formula	symmetry	theory	result
Cr₂LaBaO₈	C2, No. 5	r2SCAN+U	Cr 3d orbital occupancy per atom 3.9; occupied Cr 3d band center relative to the Fermi level -5.77 eV; O 2p orbital occupancy per atom 4.7; occupied O 2p band center relative to the Fermi level -4.41 eV
C6H12N6O10Zn	P-1	r2SCAN+rVV10	formation energy -0.46 eV atom⁻¹
C₃H₉ClOPdS	P2₁/c, No. 14	r2SCAN+rVV10	splitting of the top two valence bands 0.00 eV
AgZnAl6	Amm2	r2SCAN	reflection dip wavelength λ_dip 540 nm; reflectance at the dip 81 %